Calculated properties

| Crystal | Symmetry | System | Method | Remark | Result |
|---|---|---|---|---|---|
| the reaction Co(CH3C(O)CHC(CH2)O)(acac)* → Co(acac)* + CH3C(O)CHC(CH2)O* on Co/Si-terminated CoSi(100) | - | acac: acetylacetonate | harmonic transition-state theory on RPBE//rev-vdW-DF2 | DFT didn't follow the whole path | log10 kf(200 °C) in s⁻¹ 5.4; log10 kf(300 °C) in s⁻¹ 6.8; log10 kf(400 °C) in s⁻¹ 7.9; log10 of the reverse rate coefficient in s⁻¹ per surface site at 300 °C, for unit coverages of the reacting species -1.0 |
| amorphous Si3N4 with 4.3 NH2 and 4.3 NH per nm² | - | reaction N-H* + Hf(OtBu)4 → N-Hf(OtBu)3* + tBuOH (Hf(OtBu)4 = tetrakis(tert-butoxo)hafnium), 2.33 nm² cell, gas at 10 Pa | transition-state theory on r2SCAN+rVV10 | this method missed its lab check on sticking probabilities; its edge-sharing tetrahedra may be unusually reactive; one patch of a glass that a learned potential made; the slab has a lower form | log10 of the net rate per site in s⁻¹ at 150 °C, for this reaction in the absence of competing ones 4.0; log10 of the net rate per site in s⁻¹ at 250 °C, for this reaction in the absence of competing ones 2.7; log10 of the net rate per site in s⁻¹ at 350 °C, for this reaction in the absence of competing ones 1.1; log10 of the net rate per site in s⁻¹ at 450 °C, for this reaction in the absence of competing ones 0.1 |
| gaseous C5F10O | - | name: perfluoro(3-methyl-2-butanone) | PBE0-D3(BJ)//ωB97X-D3(BJ) | not checked against measurements | EA_v 0.90 eV; anion vertical detachment energy 2.46 eV |
| low-density a-InGaZnO4 model with ρ = 5.24 g·cm⁻³ | - | O atom (neighbours Ga at 1.92 Å (which has 4 O), In at 2.16 Å (4 O), In at 2.37 Å (6 O), Zn at 2.37 Å (4 O); 2.19 Å from the defect) at an O vacancy (charge +2; the missing O was bonded to 1 In and 2 Ga; nearest metals Ga at 1.9 Å, Ga at 2.0 Å, In at 2.6 Å, In at 3.0 Å and Zn at 3.5 Å) | r²SCAN | not checked against measurements; a learned potential made the glass; without the cell's charged background, about 0.2 eV higher per unit of positive charge; with the core hole its sign may differ | initial-state O 1s core-level shift (CLS) from the mean O binding energy in the defect-free film 0.83 eV; ΔEB(O 1s, initial state) with respect to the same site in the defect-free cell 1.24 eV |
| Mg-Ge co-doped wurtzite AlN with 4.17% Mg and 4.17% Ge on the cation sites | - | stress-free, Al44Mg2Ge2N48 SQS supercell, one configuration, monodomain | r²SCAN | not checked against measurements | piezoelectric modulus e33 1.44 C/m²; piezoelectric modulus e31 -0.57 C/m²; piezoelectric modulus e15 -0.31 C/m²; clamped-film piezoelectric coefficient e31,f -0.96 C/m² |
| SiHF3 adsorbed on Ni/Si-terminated NiSi(010) (axes b < a < c) | - | - | detailed balance with unit sticking on optB88-vdW//rev-vdW-DF2 | the same calculation in rev-vdW-DF2 missed its lab check on binding energies; some starts fell apart, so it may be short-lived | log₁₀ of the desorption rate coefficient in s⁻¹ at 200 °C 12.2; log₁₀ of the desorption rate coefficient in s⁻¹ at 300 °C 12.8; log₁₀ of the desorption rate coefficient in s⁻¹ at 400 °C 13.2 |
| amorphous WO3 with 4.1 OH per nm² (a model of tungsten's native oxide) | - | reaction O-H* + SiMe2(NMe2)2 → O-SiMe2(NMe2)* + HNMe2 (with further changes of bonds; SiMe2(NMe2)2 = bis(dimethylamino)dimethylsilane), 1.46 nm² cell, gas at 10 Pa | transition-state theory on rev-vdW-DF2//r2SCAN+rVV10 | this method missed its lab check on sticking probabilities; a lower path may exist; one patch of a glass that a learned potential made; other bonds change too; the saddle may be that of another motion | log10 of the back-reaction rate constant in s⁻¹ at 250 °C 3.4; log10 of the probability of reaction per gas-surface collision at 250 °C 0.0 |
| α-AlF3(01-12) plus one AlF3 unit | - | reaction Al(C2H5)2* + F* → AlF(C2H5)2(g) at the added Al atom (originally bonded to 5 F), surface area of 1.92 nm² per cell | HSE06-D3(BJ)//r2SCAN+rVV10 | not checked against measurements; a state may be metastable | energy to desorb the etch product 2.85 eV |
| ferroelectric HfO2 (space group Pca2_1) doped with lanthanum at 12.5% of the cation sites in clusters of neighboring atoms and compensated by vacancies at 3.12% of the oxygen sites | - | no applied stress, Hf28La4O62 model cell, single-domain crystal, axis convention: 1 the longest axis, 3 parallel to P on the fluorite-referenced branch | r2SCAN+rVV10 | not checked against measurements; the polar phase is strongly distorted | piezoelectric modulus e31 -0.53 C/m²; piezoelectric modulus e32 -1.12 C/m²; piezoelectric modulus e15 0.35 C/m²; piezoelectric modulus e24 1.34 C/m² |
| free-standing (110) film of 7 cation layers cut from zinc blende (F-43m) AlN | - | indices in the a, b, c = 4.4, 4.4, 4.4 Å setting, adsorbate-free | r2SCAN+rVV10 | not checked against measurements | separation of cation layers 1 and 2 (layer 1 outermost, mean of the two faces) 1.304 angstrom; separation of cation layers 2 and 3 (layer 1 outermost, mean of the two faces) 1.601 angstrom; separation of cation layers 3 and 4 (layer 1 outermost, mean of the two faces) 1.532 angstrom |
| gaseous tetraethoxygermane (Ge(OEt)4) | - | O atom (bonded to C and Ge; one of 4 alike), gas phase, single molecule | PBEsol ΔSCF on r2SCAN+rVV10 geometries | - | O 1s photoelectron peak position on a vacuum-referenced binding-energy scale calibrated with one experimental line 537.48 eV; oxygen 1s core-electron binding energy shift (ΔCEBE) from O bonded to 2 H in gaseous H2O -2.42 eV |
| Si substituting Al at the metastable Σ5 (310)[001] symmetrical tilt grain boundary of θ-CuAl2 | - | substitutional at an Al site 2.5 Å from the GB plane, one solute per 0.91 nm² | r²SCAN | not checked against measurements | E_seg relative to a substitutional site in bulk CuAl2 (negative if bound) -0.32 eV |
| fluorine–cobalt neutral-atom pair in isolation | - | for the lowest-energy unrestricted determinant found | scalar-relativistic r2SCAN | - | ⟨S**2⟩ at r = 0.125 Å 0.00; ⟨S**2⟩ at r = 0.15 Å 2.01; ⟨S**2⟩ at r = 0.2 Å 2.01; ⟨S**2⟩ at r = 0.25 Å 0.00; ⟨S**2⟩ at r = 0.3 Å 0.00; ⟨S**2⟩ at r = 0.35 Å 2.04 |
| reaction Ti(N(CH3)2)Cl* → Ti(N(CH3)2)* + Cl* on Al-terminated γ-TiAl(110) | - | - | rev-vdW-DF2 | this method missed its lab check | forward activation barrier from the adsorbed reactant 0.98 eV |
| α-cristobalite SiO2(101) with 4.9 single Si-OH groups per nm² | - | reaction O-Sn(NMe2)3* → O-SnH(NMe2)2* + MeN=CH2 (β-hydride elimination; following O-H* + Sn(NMe2)4 → O-Sn(NMe2)3* + HNMe2; the grafted Sn is bonded to one O of the surface), A = 1.63 nm² per surface cell | r2SCAN+rVV10 | not checked against measurements; other bonds change too | reverse barrier from the adsorbed products 1.70 eV |
| rutile (110) TiO2/HfO2 SL | - | P-1 phase, 2/2 cation-layer periodicity, no external stress, ideal rutile frame with a ≤ b | PBEsol | the same calculation in r2SCAN+rVV10 missed its lab check; undoped rutile TiO2 comes out much too soft | soft-mode wavenumber along a 168 1/cm; ω_soft (E ∥ b) 161 1/cm; c-axis soft-mode frequency 73 1/cm; soft-mode dielectric strength normalised to the sum over all polar phonons (E ∥ a) 0.13; relative contribution of the soft mode to the lattice dielectric constant along b 0.10; proportion of the ionic dielectric response along c arising from the soft phonon 0.28 |
| Pr-doped tetragonal (P42/nmc) HfO2 with Pr on 12.5% of cation sites and compensating vacancies on 3.12% of O sites | - | unstressed, disorder represented by a single Hf28Pr4O62 quasirandom cell | r2SCAN+rVV10 | the tetragonal cell is distorted, and is tetragonal only on average | calculated density 10.020 g/cm^3 |
| dihafnium silicide (Hf2Si) | I4/mcm | Si antisite on the Hf site | r2SCAN + dilute-defect thermodynamics with r2SCAN vibrations | not checked against measurements | log10 of the equilibrium defect concentration per lattice site at 400 °C in the stoichiometric crystal -19.5; lg cd at thermal equilibrium, 400 °C, +0.2 at.% Hf off stoichiometry, cd per lattice site -43.6; lg cd at thermal equilibrium, 400 °C, +0.2 at.% Si off stoichiometry, cd per lattice site -2.7 |
| amorphous In-Ga-Zn oxide (In:Ga:Zn = 1:3:2) | - | O atom (neighbours Zn at 1.89 Å (which has 4 O), Zn at 1.92 Å (4 O), Zn at 2.03 Å (4 O), Ga at 2.07 Å (5 O)), defect-free, quenched sample 4, 1 eV broadening, energy scale calibrated to ZnO's measured peak | LAK with a full core hole on r2SCAN geometries | such values missed their lab check; a learned potential made the glass | E_onset (O K-edge, σ = 0.25 Mb) 532.33 eV; O K-edge XAS centroid (528–548 eV) 539.05 eV; 1st peak energy in O K-XANES (of 3 peaks) 534.2 eV; energy position of oxygen K-edge XANES peak 2 of 3 539.5 eV; oxygen K-edge NEXAFS peak position (3rd peak out of 3) 541.0 eV |
| diamond cubic Si | Fd-3m | C on Si's site next to Zn on Si's site, charge 0, spin 1, about C3v symmetry, nucleus: Si with 4 Si at 2.35 to 2.37 Å, 3.86 Å from the atom with the most spin, mean of 6 alike | DD-PBE0 on HSE06 geometries | - | local spin population from Voronoi analysis 0.034 electrons |
| S substituting for Si at the coincidence interface of tetragonal MoSi2(110) with β-Si3N4(0001) | - | solute coverage 1 atom per 0.53 nm², 3:1 coincidence cell, 29.9° rotation, Si3N4 strained 3.1% and 2.8% | r²SCAN | not checked against measurements; an idealized interface, with no sites tried inside the Si3N4 | impurity segregation energy at the most favourable site with respect to a substitutional lattice site in bulk MoSi2 (negative = exothermic) -2.19 eV |
| the reaction Ru(EtCp)(dmpd)(g) + 14 NH3(g) → Ru(s) + 14 HCN(g) + 24 H2(g) | - | dmpd: 2,4-dimethylpentadienyl | r2SCAN+rVV10//rev-vdW-DF2 | this method missed its lab check, putting depositions too far uphill | electronic reaction energy ΔEr 34.41 eV; ΔrG at 200 °C, pi = 1 bar for every gas 14.12 eV; ΔrG at 300 °C, pi = 1 bar for every gas 11.04 eV; ΔrG at 400 °C, pi = 1 bar for every gas 7.90 eV |
| β-Ga2O3 (C2/m) with 4.17% Ti occupancy of the Ga sublattice (N_Ti = 1.6×10²¹ cm⁻³) | - | periodic array of neutral dopants, site beside 6 O, at the undoped r2SCAN lattice, site symmetry m | r²SCAN | not checked against measurements | average Ti nearest-neighbor distance 2.043 angstrom; shortest distance from Ti to an atom in its first coordination shell 1.951 angstrom; length of the longest bond between titanium and its nearest neighbours 2.134 angstrom; Ti off-center displacement 0.02 angstrom; total magnetization per dopant atom 0.93 μ_B; mean undoped-host bond length at the substitution site 1.998 angstrom |
| gas-phase reaction Sn(NEt2)4 + H2O → Sn(NEt2)3(OH) + HNEt2 | - | - | PBE0-D3(BJ) | not checked against measurements | reaction enthalpy at 298 K -32.1 kJ/mol; ΔS of reaction at T = 298 K and p = 1 bar 53 J/(mol K) |
| the reaction cyclo[C(CH2CH3)(O)CCCHCHCH]* → CH3CH2C(O)CCCHCHCH* on Mo(321) | - | - | rev-vdW-DF2 | not checked against measurements | ΔE_rxn (species adsorbed separately) -0.29 eV |
| oxygen vacancy (V_O) in a-Ga2O3 | - | 180-atom supercell, sample 4, EF at the CBM, referenced to ½O2 | HSE06 (relaxed in HSE06) | a learned potential made the glass; not checked against measurements; corrected for the glass's own relaxation | E_f at the most stable site (q = +2) 3.70 eV |
| elementary step CH3CH2C* + * → CH3CHC* + H* on Rh(111) | - | - | optB88-vdW//rev-vdW-DF2 | not checked against measurements | ΔE_rxn (species adsorbed separately) 0.18 eV |
| organosilica glass (SiCOH) with equimolar CH3 and Si (model composition Si22C22O33H66) | - | one CH4 molecule, single-cell bottleneck, center-to-nearest-atom distance 1.79 Å in the pristine glass, closest approach 2.25 Å between H and O, evaluated at the transition state | r2SCAN+rVV10 | the glass is a bond-switching model; one of the path's saddles is unconfirmed, so the barrier may be too low; a lower path may be missing | 13th highest harmonic frequency of the guest (host atoms fixed) 190 1/cm; 14th highest harmonic frequency of the guest (host atoms fixed) 150 1/cm |
| osmium (Os) | P6_3/mmc | Si dissolved | r²SCAN | this method missed its lab check on differences between solutes | activation energy for vacancy-mediated diffusion at equilibrium, referenced to the most stable site 5.35 eV |
| alpha-arsenic selenide | - | In on the As site, Wyckoff position 4e, coordinated by 3 Se at 2.42 Å on average | r2SCAN+rVV10 with HSE06 band edges | a lower state may be missing; a charge may not be stable; such peaks were too low in GaN | emission maximum assuming radiative hole capture by a center of charge -1 1.27 eV |
| elementary step WOCl3* + * → WCl3* + O* on W(110) | - | - | harmonic transition-state theory on optB88-vdW//rev-vdW-DF2 | the same calculation in rev-vdW-DF2 missed its lab check on barriers; the saddle has no imaginary mode on a rigid slab; further bonds break past the saddle | log10 kf(200 °C) in s⁻¹ 6.1; log10 kf(300 °C) in s⁻¹ 7.2; log10 kf(400 °C) in s⁻¹ 8.1; log10 of the reverse rate coefficient in s⁻¹ per surface site at 300 °C, for unit coverages of the reacting species 4.1 |
| 4H-silicon carbide | - | vacancy-H pair (V_{C}–H_{i}), 4H polytype, charge +3, C1 but nearly Cs symmetry, atom: the defect's H, with 2 Si as neighbours | r²SCAN | - | largest wavenumber from the one-atom partial Hessian (rest of the lattice frozen) 934 1/cm; ν̃_E (intermediate-stiffness axis, all other atoms fixed) 749 1/cm; lowest vibrational wavenumber from the single-atom partial Hessian (all other atoms frozen) 590 1/cm |